Computed values

Task: estimate the r²SCAN result for N incorporated on the O sublattice (N(O)) (3-fold site) in SnPbLa2O6 in R3, No. 146 (1/24 substitution).
Answer: calculated widest gap near the Fermi level 2.087 eV and calculated gap between filled and empty levels 0.551 eV

Task: estimate the PET-MAD-S 1.6+D3(BJ) (machine-learned potential) result for ordered Ba0.5Sr0.5InAlTe4 in P422, No. 89.
Answer: bulk modulus 25 GPa

Task: estimate the PET-OMAD-S (machine-learned potential) result for TiWNb2O8 in Cmmm, No. 65.
Answer: volume 11 Å³ per atom

Task: estimate the GGA-PBEsol result for a neutral Ti vacancy (next to 4 Bi and 8 Ti) in Ti7Bi in I4/mmm (32-atom cell).
Answer: density of states within about 0.4 eV of the Fermi level 1.317 states/eV per atom